Simulation summary

Formula  Space group  Case  Theory  Remark  Result
aminated monoclinic HfO2(001), with 3.8 bridging NH2 and 3.8 bridging OH per nm²  -  C atom (in C6O6W; bonded to O and W; C-O 1.15 Å, C-W 2.05 Å; one of 4 alike) of reacted W(CO)6 (turned into C6H2NO6W (with NH2 from the slab, on Hf)), coverage 0.95 per nm²  PBEsol ΔSCF on r2SCAN+rVV10 geometries  its lab check passed, but had no case like this; the surface is metastable, as it has a lower form; other products may be lower  core-level C 1s binding energy (from the vacuum level of the adsorbate-free surface, calibrated to one measured line) 291.21 eV
elemental ruthenium (Ru)  P6_3/mmc  randomly placed Mn atoms on Ru sites, concentration of 12.0 per 100 lattice sites, magnetic moments initialized parallel  GGA-PBEsol  -  typical distance from Mn to the nearest Mn 2.58 Å; typical distance from Mn to the nearest Ru 2.55 Å; typical distance from Ru to the nearest Ru 2.59 Å
rhombohedral InGaZnO4 (R3m) with I substituting for 6.25% of the O (3.1×10²¹ dopants per cm³)  -  Ga/Zn layer-ordered crystal, charge-neutral dopants repeated periodically, Ga_1Zn_3-coordinated site, cell at the pristine-host r2SCAN lattice, spin-orbit omitted  r²SCAN  not checked against measurements; the structure may be peculiar to so small a cell; its carriers are neither clearly free nor bound; the valence band edge is ill-defined  mean energy of the I p level in the valence band (above the valence band edge) -0.11 eV; bottom of the I p level in the valence band (above the valence band edge) -0.49 eV; top of the I p level in the valence band (above the valence band edge) 0.09 eV; filling of the I p level in the valence band 100 %; share on I of the I p level in the valence band 30 %
AsH3/α-cristobalite SiO2(101) with 4.9 F nm⁻²  -  non-dissociative adsorption, θ = 0.61 nm⁻²  HSE06-D3//r2SCAN+rVV10  not checked against measurements  adsorption energy (negative if bound) -0.29 eV
cubic yttrium(III) oxide  -  N incorporated on the O sublattice adjacent to N incorporated on the O sublattice, charge -1, spin 1/2, about C2 symmetry, nucleus: O with 4 Y at 2.25 to 2.37 Å, 2.97 Å from the atom with the most spin, mean of 2 alike  PBEsol on HSE06 geometries  this charge is never the stable one  isotropic ¹⁷O hyperfine coupling a -0.87 MHz; axial ¹⁷O hyperfine coupling b (A∥ = a + 2b) -1.64 MHz; quadrupole coupling eQVzz/h of ¹⁷O -0.62 MHz; net spin on the atom (in its Voronoi cell) 0.010 electrons
reaction Rh(acac)(cod)* → Rh(cyclo[CH2CH2CHCHCH2CHCHCH])(acac)* + H* on Rh(211) precovered with 7.9 O per nm²  -  1.78 nm² cell, acac: acetylacetonate, cod: 1,5-cyclooctadiene  rev-vdW-DF2  the barrier may be too high, as the path starts above the reactants' lowest state; the surface itself rearranges  C-H distance in the transition state (breaking bond) 1.66 Å; magnitude of the transition state's imaginary frequency (rigid slab) 726 cm-1; net Bader charge on the adsorbate in the transition state 0.57 e; zero-point correction to the forward barrier -0.16 eV
oxygen interstitial near the heterointerface of an amorphous HfO2 film on amorphous In3GaZn2O8  -  interface 2, 0.5 Å into a-In3GaZn2O8, bonds to 1 Hf + 1 O + 2 Zn (q = 0) and to 2 Hf + 1 Zn (q = -2)  HSE  one site in one model; the glass itself may hold the carrier; includes a wider rearrangement of the stack; the defect moves or rebonds away from this site; this method missed its lab check; includes rebonding  mass-weighted displacement ΔQ between the charge states (0/-2) 24.1 amu^½ Å
bare Ta(110)  -  surface Ta atom (bonded to 10 Ta, and to O of the adsorbate; 0.1 Å above the adsorbate-free surface's top heavy atom; Ta-Ta 2.85 to 3.39 Å, Ta-adsorbate O 2.09 Å) beside intact adsorbed hexafluoroacetylacetone (enol), coverage 0.81 per nm²  PBEsol ΔSCF on r2SCAN+rVV10 geometries  its lab check passed, but had no case like this  core-level Ta 4f7/2 binding energy (from the Fermi level, calibrated to one measured line) 22.45 eV; core-level Ta 4f7/2 binding-energy shift (relative to the substrate's own line) 0.88 eV
rutile TiO2  P42/mnm  Os on Ti's site, net spin 2 μB at charge 0 and 1 μB at charge -1  HSE  depends on the cell's size; the host also self-traps holes; such energies were too low in their lab check  vertical emission energy if radiative (hole capture at charge -1) 2.09 eV; vertical photoionization energy (hole release from charge 0) 3.38 eV
β-Ga2O3  C2/m  Be on Ga's site next to Ti on Ga's site, charge 0, on the Ga site with 4 O at 1.84 to 1.87 Å and the Ga site with 6 O at 1.94 to 2.08 Å, atom: O with 1 Ti at 1.81 Å, 1 Be at 1.87 Å and 1 Ga at 2.03 Å, 1.8 Å from the defect  PBEsol ΔSCF on r2SCAN geometries  such values missed their lab check  core-level O 1s binding-energy shift (relative to the same site in the perfect crystal) -0.14 eV; core-level O 1s binding-energy shift (relative to the mean over O's sites in the perfect crystal) -0.36 eV
net reaction WBr5 (gas) + 9/2 SiH4 (gas) ⟶ WSi2 (solid) + 5/2 SiBr2 (gas) + 9 H2 (gas)  -  -  CCSD(T) with measured sublimation enthalpies and rev-vdW-DF2's formation energy of the solid  -  reaction enthalpy at 298 K -1.37 eV
amorphous indium zinc oxide with an atomic In:Zn ratio of 2:1  -  O atom (of a hydroxyl; neighbours In at 2.19 Å (which has 5 O), In at 2.28 Å (6 O), In at 2.32 Å (5 O); H at 0.978 Å; 0.98 Å from the defect) at interstitial H (charge -1; as a hydroxyl; nearest metals In at 2.4 Å, In at 2.7 Å, In at 2.7 Å, In at 3.3 Å and In at 3.4 Å)  LAK on r2SCAN geometries  such values missed their lab check; a learned potential made the glass; it may ionize in a larger cell; metals trap two of the electrons, and in HSE06 such forms are almost never as stable as charge +1  quadrupole coupling C_Q of ¹⁷O -5.94 MHz; field-gradient asymmetry η 0.46